First-principles data

crystal, space group, system, method, result
Na₂GdCl₅, #62, "U: 5, valence: 3", "r²SCAN+U, with Gd³⁺ and U = 5 eV", position of the highest filled 4f level by r2SCAN+U -6.0 eV; position of the lowest empty 4f level by r2SCAN+U 6.0 eV
Na₂La₃Fe₃O₁₂, #1, -, r²SCAN+U, net magnetic moment 0.55 μB/atom
barium platinate, #186, -, HSE, theoretical least direct gap 3.79 eV
PaUO₄Cl₂, #8, -, r²SCAN+rVV10, net magnetic moment 0.00 μB/atom
LaPt₃, #166, -, GGA-PBE, density 15.29 g/cm³; energy above competing phases 6 meV/atom; cohesive energy 6.15 eV/atom; states at Fermi level 0.88 per eV per atom
RbCu₂IBr₂, #63, -, r²SCAN+rVV10, formation energy -0.83 eV/atom
C14 TiFe₂, -, -, r²SCAN, shear modulus 87 GPa; Young's modulus 218 GPa
Cd₂AuGaO₄, #164, -, r²SCAN, density 8.23 g/cm³; cohesive energy 3.57 eV/atom; states at Fermi level 0.161 per eV per atom